Simulation summary

1. La2AsTe [R-3m]: GGA-PBEsol single-crystal elastic constant C13 52.48 GPa, single-crystal elastic constant C33 94.18 GPa, single-crystal elastic constant C44 55.44 GPa, ν (Hill average) 0.272, polycrystalline longitudinal elastic wave velocity vl 4.170 km/s, shear sound speed (polycrystalline) 2.333 km/s
2. Sc4WRu5 [P4/mmm], (101) surface, 12.3 Å film: GGA-PBEsol density of electronic states g(E) within roughly 0.2 eV on either side of the Fermi level 0.733 states/eV per atom
3. MgSe2 [Pnnm], point defect Se_Mg^{0}, in the selenium-rich limit, using a cell of 24 atoms: r²SCAN+D3(BJ) formation enthalpy 1.8 eV
4. Nb12InSb3 [Pmmm]: r²SCAN+SOC density of electronic states g(E) within roughly 0.4 eV on either side of the Fermi level 0.922 states/eV per atom